Q: What does PBE give for Al incorporated on the Cr sublattice (Al_Cr) in a sheet of GeCrTe3 (25% Al doping)?
A: The ionisation energy is 5.0 eV.

Q: What does vdW-DF-cx give for tetragonal HfZrO4(110) (I41/a, tetragonal) (slab thickness = 5.4 Å)?
A: The ionisation energy is 5.2 eV.

Task: estimate the PBEsol+D3 result for a (110) thin film of GaSb (t ≈ 9 Å, outermost Sb atoms replaced with As).
Answer: ionisation energy 4.6 eV

Q: What does MACE-MPA-0 (machine-learned potential) give for a neutral Ni-on-Al antisite defect (Ni_Al) in rhombohedral NiAl (R-3m, rhombohedral) (+1.6% biaxial strain in the (0001) plane (cubic {111}), 32-atom supercell, Al-rich conditions)?
A: The E_form is 1.2 eV.